Computed values

AsCdIZn (11-20) in R3m, No. 160 (4.4 Å thin film) was studied in DFT (PBEsol), where its surface energy equals 0.2 J/m². Within DFT-LDA, tetragonal lanthanum dicarbide (1 1 0) (11.2 Å thin film) is found to have a surface energy of 0.8 J/m².